DFT results

formula  space group  case  functional  remark  orbital contribution to the transverse MR ratio (3-axis avg., B·λ = 100 T·nm) [%]  orbital contribution to the transverse MR ratio (3-axis avg., B·λ = 1000 T·nm) [%]  orbital contribution to the longitudinal magnetoresistance at Bλ = 100 T nm, averaged over x, y and z [%]  orbital contribution to the longitudinal magnetoresistance at Bλ = 1000 T nm, averaged over x, y and z [%]
Ir₃Si  I4/mcm, No. 140  r2SCAN-optimized geometry  LAK + Boltzmann transport with a constant mean free path  not checked against measurements  1.8  44  0.69  17
Li₂Ga  Cmcm, No. 63  structure optimized with r2SCAN, axes chosen so that b > a > c  HSE06 + Boltzmann transport with a constant mean free path  not checked against measurements  1.1  22  0.17  6.3
α-PdBi2  C2/m  r2SCAN structure, axes b < c < a  LAK + Boltzmann transport with a constant mean free path  not checked against measurements  3.3  67  1.8  33
CaSn3  Pm-3m  r2SCAN structure  PBEsol + Boltzmann transport with a constant mean free path  not checked against measurements; the lattice has imaginary phonons at 295 K in one or more functionals  7.6  140  2.3  24
beta-LiSn  -  r2SCAN-optimized geometry  HSE06 + Boltzmann transport with a constant mean free path  not checked against measurements  4.2  92  2.4  33
Ni2Zn3Si  Fd-3m  r2SCAN structure  HSE06 + Boltzmann transport with a constant mean free path  not checked against measurements  3.5  49  2.1  34
Sc2Ni2In  P4/mbm  r2SCAN structure  LAK + Boltzmann transport with a constant mean free path  not checked against measurements  2.8  43  0.80  8.8
cubic rhenium trioxide  -  r2SCAN-optimized geometry  LAK + Boltzmann transport with a constant mean free path  not checked against measurements  0.35  12  0.086  1.9
Pd₅ZnP  P4/mmm, No. 123  r2SCAN-optimized geometry  HSE06 + Boltzmann transport with a constant mean free path  not checked against measurements  0.99  32  0.33  9.0
TaRuP  Pnma, No. 62  r2SCAN-relaxed structure, b < a < c  HSE06 + Boltzmann transport with a constant mean free path  not checked against measurements  1.5  64  0.47  9.7
epsilon-Cu₃Sn  Pmmn, No. 59  at the r2SCAN equilibrium geometry, lattice constants ordered a < c < b  PBEsol + Boltzmann transport with a constant mean free path  not checked against measurements  2.5  48  1.2  23
Ti2TlC  P63/mmc  r2SCAN structure  r2SCAN + Boltzmann transport with a constant mean free path  not checked against measurements  1.3  38  0.19  4.1
Na₂Au  I4/mcm, No. 140  r2SCAN-optimized geometry  LAK + Boltzmann transport with a constant mean free path  not checked against measurements  2.3  52  1.3  15
parkerite-type Ni₃Bi₂Se₂  -  r²SCAN geometry, cell setting with c < b < a  HSE06 + Boltzmann transport with a constant mean free path  not checked against measurements  1.4  42  0.78  18
molybdenum borocarbide (Mo₂BC)  Cmcm, No. 63  structure optimized with r2SCAN, axes chosen so that b > a > c  LAK + Boltzmann transport with a constant mean free path  not checked against measurements; the lattice has imaginary phonons at 295 K in one or more functionals  2.0  48  0.93  14
L21 Ni₂CuSn  -  r2SCAN-optimized geometry  PBEsol + Boltzmann transport with a constant mean free path  not checked against measurements; the lattice has imaginary phonons at 295 K in one or more functionals  0.59  16  0.15  4.9